First-principles data

## InGaZnO$_{4}$ in a low-density amorphous state at 4.75 g/cm³, Zn atom (bonded to 4 O; 3.54 Å from the defect) at interstitial H (charge -1; as a hydroxyl; nearest metals Zn at 2.4 Å, In at 2.6 Å, In at 2.6 Å, In at 2.9 Å and Zn at 3.2 Å)
r²SCAN results
remark: not checked against measurements; a learned potential made the glass; it may ionize in a larger cell; metals trap two of the electrons, and in HSE06 such forms are almost never as stable as charge +1; without the cell's charged background, about 0.2 eV higher per unit of positive charge; with the core hole its sign may differ
initial-state Zn 1s binding-energy shift (relative to its element's mean in the defect-free film): -0.24 eV
initial-state Zn 1s binding-energy shift (relative to the same atom without the defect): -0.04 eV